Compound	Space group	Theory	Result
O4 Pb1 Sr2	#55	r2SCAN, quasi-harmonic to first order	αV/3 at room temperature (r2SCAN) 11.3 ×10⁻⁶ K⁻¹; average linear thermal expansion coefficient from 300 to 1000 K calculated with r2SCAN 12.5 ×10⁻⁶ K⁻¹; average Grüneisen parameter at room temperature (r2SCAN) 1.52; isochoric temperature derivative of pressure at room temperature from r2SCAN 3.44 MPa/K
ReN2	P21/c	r2SCAN, quasi-harmonic to first order	αV/3 at room temperature (r2SCAN) 3.3 ×10⁻⁶ K⁻¹; average linear thermal expansion coefficient from 300 to 1000 K calculated with r2SCAN 4.6 ×10⁻⁶ K⁻¹; average Grüneisen parameter at room temperature (r2SCAN) 1.37; isochoric temperature derivative of pressure at room temperature from r2SCAN 3.86 MPa/K
Al9 Gd1 Ni3	#155	r2SCAN, quasi-harmonic to first order	αV/3 at room temperature (r2SCAN) 9.9 ×10⁻⁶ K⁻¹; average linear thermal expansion coefficient from 300 to 1000 K calculated with r2SCAN 10.9 ×10⁻⁶ K⁻¹; average Grüneisen parameter at room temperature (r2SCAN) 1.43; isochoric temperature derivative of pressure at room temperature from r2SCAN 3.27 MPa/K
Ba1 Mg1 Si1	#129	r2SCAN, quasi-harmonic to first order	αV/3 at room temperature (r2SCAN) 15.4 ×10⁻⁶ K⁻¹; average linear thermal expansion coefficient from 300 to 1000 K calculated with r2SCAN 16.0 ×10⁻⁶ K⁻¹; average Grüneisen parameter at room temperature (r2SCAN) 1.19; isochoric temperature derivative of pressure at room temperature from r2SCAN 1.62 MPa/K; r2SCAN a-axis CTE at room temperature 16.4 ×10⁻⁶ K⁻¹; linear thermal expansion coefficient along the b axis at room temperature (r2SCAN) 16.4 ×10⁻⁶ K⁻¹